Calculated properties

NNbTa (P3m1), neutral H interstitial, 27-atom host supercell by LDA => near-Fermi-level density of states (DOS, window half-width ≈ 0.4 eV) 0.420 states/eV per atom
Zr2TiN3 (P-3m1), Mn substituting for Ti, 1 in 4 by PBEsol (remark: doubtful) => near-Fermi-level density of states (DOS, window half-width ≈ 0.4 eV) 0.383 states/eV per atom, total spin moment m$_s$ of the cell 4.09 μ_B, max. atomic spin moment m$_s$ 3.761 μ_B
Zr5Al2C3 (R-3m), Sn substituting for Al, 16.7% Sn by LDA => near-Fermi-level density of states (DOS, window half-width ≈ 0.4 eV) 0.320 states/eV per atom
SrAuSi3 (I4mm), neutral Si vacancy (4-fold site), under +0.75% of biaxial strain in the (001) plane (on the ordered crystal's own axes), 25-atom cell by PBEsol => near-Fermi-level density of states (DOS, window half-width ≈ 0.4 eV) 0.318 states/eV per atom